HSE06 on r2SCAN geometries run on amorphous In-Ga-Zn oxide (In:Ga:Zn = 2:1:3), Zn atom (bonded to 5 O; 3.52 Å from the defect) at interstitial H (charge +1; as a hydroxyl; nearest metals In at 2.4 Å, Zn at 2.4 Å, Zn at 2.5 Å, Zn at 2.6 Å and Zn at 2.7 Å) (remark: such values missed their lab check; a learned potential made the glass) finished: ⁶⁷Zn quadrupolar coupling constant C_Q = 15.4 MHz
LAK on r2SCAN geometries run on Ga-Zn-O in the amorphous phase (Ga:Zn at. ratio 1:5), Zn atom (bonded to 4 O; 3.56 Å from the defect) at an O vacancy (charge +2; the missing O was bonded to 4 Zn; nearest metals Zn at 2.0 Å, Zn at 2.2 Å, Zn at 2.6 Å, Zn at 2.9 Å and Zn at 3.3 Å) (remark: such values missed their lab check; a learned potential made the glass) finished: ⁶⁷Zn quadrupolar coupling constant C_Q = 22.8 MHz
HSE06 on r2SCAN geometries run on Ga-Zn-O in the amorphous phase (Ga:Zn at. ratio 1:1), Zn atom (bonded to 4 O; 3.10 Å from the defect) at interstitial H (charge +1; as a hydroxyl; nearest metals Ga at 2.4 Å, Zn at 2.5 Å, Ga at 2.6 Å, Zn at 3.1 Å and Zn at 3.1 Å) (remark: such values missed their lab check; a learned potential made the glass; includes a lasting rearrangement of the glass) finished: ⁶⁷Zn quadrupolar coupling constant C_Q = 30.8 MHz
LAK on r2SCAN geometries run on In-Zn-O in the amorphous phase (In:Zn at. ratio 1:3), Zn atom (bonded to 4 O; 3.97 Å from the defect) at interstitial H (charge -1; as a hydroxyl; nearest metals Zn at 2.4 Å, Zn at 2.4 Å, Zn at 2.7 Å, Zn at 2.8 Å and Zn at 2.9 Å) (remark: such values missed their lab check; a learned potential made the glass; it may ionize in a larger cell; metals trap two of the electrons, and in HSE06 such forms are almost never as stable as charge +1; includes a lasting rearrangement of the glass) finished: ⁶⁷Zn quadrupolar coupling constant C_Q = 19.6 MHz